Computed values

Ru3MnO8 in C2/m / PET-OMat-S (machine-learned potential) (remark: without LO-TO splitting) / ω_max(Γ) 659 cm-1
PbZn4S5 in I-4m2 / MACE-MPA-0 (machine-learned potential) (remark: without LO-TO splitting) / ω_max(Γ) 295 cm-1